DFT results

Ir-In compound IrIn₃ in #62, (010) face, 8.3 Å thick film; PBEsol; workfunction: 3.87 eV